Simulation summary

Calculations on triclinic CaFeSbI7 (space group No. 2) with r2SCAN+rVV10 yield a largest atomic moment of 3.56 μB and a magnetisation of 0.12 T.
Calculations on SrHCl (space group P4/nmm) with HSE06 yield a calculated least direct gap of 5.05 eV.
Calculations on orthorhombic Th2Pt3Si5 (space group No. 72) with r2SCAN yield a formation energy of -0.98 eV/atom.
Calculations on cubic Cu2ZnO4 (space group No. 227) (double counting: following, kelvin: 600) with PBEsol+DMFT at 600 K with no U on the anions, paramagnetic yield a paramagnet's gap by DMFT of 0.0 eV, a mass enhancement by DMFT of 1.4, an electronic heat capacity coefficient γ by DMFT, per formula unit of 26.7 mJ/(mol K²), a paramagnet's largest lasting local moment along one axis by DMFT of 0.3 μB and a largest instantaneous local moment along one axis by DMFT of 0.89 μB.
Calculations on orthorhombic Ba(OH)2·H2O (space group No. 26) with r2SCAN+rVV10 yield a volume of 10.3 Å³/atom.
With r2SCAN+rVV10, we obtain for monoclinic Rh2SbTe2 (space group No. 12) a volume of 21.9 Å³/atom.
With HSE06, we obtain for Cd3In2Si3O12 (space group Ia-3d) a calculated least direct gap of 3.92 eV, a density of 6.04 g/cm³ and an energy above competing phases of 16 meV/atom.
Calculations on monoclinic MoAs2P2 (space group No. 15) with r2SCAN yield an energy above competing phases of 133 meV/atom, a cohesive energy of 3.83 eV/atom and a states at Fermi level of 0.13 per eV per atom.
Calculations on orthorhombic Cs2NaGaAs2 (space group No. 72) with HSEsol yield a formation energy of -0.60 eV/atom.
With r2SCAN+rVV10, we obtain for TaWS (space group P4/nmm) a density of 12.87 g/cm³, a cohesive energy of 6.83 eV/atom and a states at Fermi level of 0.569 per eV per atom.
With r2SCAN+rVV10, we obtain for rhombohedral caesium copper trichloride (CsCuCl3) (space group No. 148) a density of 2.20 g/cm³, an energy above competing phases of 124 meV/atom and a cohesive energy of 3.12 eV/atom.
Calculations on cubic MnRuOsSb (space group No. 216) with r2SCAN yield a shear modulus of 107 GPa and a Young's modulus of 278 GPa.